DFT results

interstitial H near the interface of SiO2 on the polar faces of 4H-SiC, 4.6 Å into the 4H-SiC from interface 1, the Si face, (0001), of 4H-SiC against SiO2, bonded to 1 C + 1 Si at charge +1, bonded to 3 Si at charge -1 / HISS (remark: one site in one model; its depth differs with its charge; the same calculation in HSE06 missed its lab check) / ε(+1/-1) − E_VBM, 4H-SiC 2.11 eV